Calculated properties

When an In vacancy complexed with a H interstitial in bixbyite In2O3 (charge -2, on the In site with 6 O at 2.13 to 2.23 Å) is calculated with DFT (r2SCAN), the average partial charge from Bader analysis of 2 indium atoms 3.3 Å away from the defect center is 1.93 e, the average partial charge from Bader analysis of 2 indium atoms 3.5 Å away from the defect center is 1.92 e, the In Bader charge (one atom, 3.6 Å from the defect center) is 1.94 e, the average partial charge from Bader analysis of 2 oxygen atoms 3.8 Å away from the defect center is -1.29 e and the average partial charge from Bader analysis of 2 indium atoms 3.8 Å away from the defect center is 1.94 e.